First-principles data

gas-phase dissociation ZnMe(NEt2)⁻ → Zn(NEt2)⁻ + CH3
functional: ωB97M-V//ωB97X-D3(BJ)
remark: not checked against measurements; the ion is at best metastable
dissociation energy at 0 K: 1.52 eV

gas-phase dissociation TiCpF⁻ → TiCp⁻ + F
functional: ωB97M-V//ωB97X-D3(BJ)
remark: not checked against measurements; a ground state's spin is unsure
dissociation energy at 0 K: 6.50 eV